Simulation summary

The recoil ejection of TiCl2 from the surface of initially bare TiN(100), then modified (N replaced by 3 Cl: 2.8 per nm²) (kick along the outward normal to the group TiCl2 as a whole with ligands that it shared with its neighbours, which has 3 Ti-N and 5 Cl-Ti bonds to the surface and whose Ti lies 2.69 Å below the highest atom, 0.71 nm² cell at 0 K, one trajectory after a recoil of 11.29 eV) was studied in r2SCAN molecular dynamics, where its TiCl2 center-of-mass kinetic energy along the surface normal at 376.16 fs equals 0.45 eV.